Sr₂CaWO₆ (No. 59) by r2SCANh => high-frequency relative permittivity 3.77, wavenumber of the lowest optical phonon at the Γ point -168 cm^-1, highest zone-centre vibrational frequency including the LO shift 890 cm^-1
RbPrO₂ (No. 166) by r2SCANh => high-frequency relative permittivity 3.45, wavenumber of the lowest optical phonon at the Γ point 66 cm^-1, highest zone-centre vibrational frequency including the LO shift 487 cm^-1